Calculations on a Ga atom (bonded to 5 O at 1.89 to 2.06 Å) in a-Ga2O3 (defect-free, quenched sample 1) with r2SCAN meta-GGA (remark: such values missed their lab check; a learned potential made the glass) yield a ⁷¹Ga quadrupole coupling constant (C_Q) of -6.7 MHz and an EFG asymmetry parameter η of 0.79. Calculations on TiCl2 adsorbed on Al-terminated γ-TiAl(110) with rev-vdW-DF2 yield a shortest bond from adsorbate Ti to surface Ti of 2.62 Å, a closest Ti(ads)–Al(surf) contact of 2.83 Å, a closest Cl(ads)–Al(surf) contact of 2.49 Å and a d(Ti–Cl) in the adsorbate of 2.34 Å. With ωB97M-V//ωB97X-D3(BJ), we obtain for the silylation channel of the gas-phase SiBr4 + Si2H6 reaction leading to SiH3SiBr3 + SiH3Br (remark: not checked against measurements) an enthalpy change from reactants to products at 298 K of -12.4 kJ/mol, a ΔG of reaction at 100 °C and 1 bar of -18.9 kJ/mol, a ΔG of reaction at 200 °C and 1 bar of -20.4 kJ/mol, a ΔG of reaction at 300 °C and 1 bar of -21.7 kJ/mol and a ΔG of reaction at 400 °C and 1 bar of -23.0 kJ/mol. Calculations on F at an interstitial site in cubic Nb (Im-3m) with LAK + defect scattering theory yield a dilute-limit defect resistivity per at.% of 5.72 μΩ cm per at.%. With RPBE, we obtain for hexagonal AlN (P6_3mc) (wurtzite structure, in compression along [0001], other stresses relaxed) a true stress in compression at 10% strain of 17.2 GPa and a true stress in compression at 12% strain of 13.7 GPa. Calculations on an isolated pair of neutral Ne and Sr atoms (lowest electronic state found) with scalar-relativistic r²SCAN yield a highest occupied molecular orbital energy at a separation of 0.2 Å of -4.38 eV, a highest occupied molecular orbital energy at a separation of 0.25 Å of -3.62 eV, a highest occupied molecular orbital energy at a separation of 0.3 Å of -4.73 eV, a highest occupied molecular orbital energy at a separation of 0.35 Å of -5.07 eV, a highest occupied molecular orbital energy at a separation of 0.4 Å of -4.75 eV and a highest occupied molecular orbital energy at a separation of 0.45 Å of -4.49 eV. With r²SCAN+rVV10//rev-vdW-DF2, we obtain for the decomposition of chemisorbed or physisorbed H2O to surface-bound OH and H on Al/Ir-terminated IrAl(110) (remark: the same calculation in rev-vdW-DF2 missed its lab check) an activation energy from the adsorbed reactant of 0.55 eV and a transition-state energy relative to the gas-phase reactant of -0.13 eV. With rev-vdW-DF2, we obtain for the band of the bend of OH bonded to Hf (3 modes per cell) at the reacting site before the step O-H* + HfI4 → O-HfI3* + HI on HfO2(-111) (monoclinic, hydroxylated, terminal OH 2.3/nm², bridging OH 2.3/nm²) (1.3 nm² cell) (remark: such values missed their lab check in r2SCAN+rVV10) an intensity-weighted average harmonic wavenumber of 681 1/cm.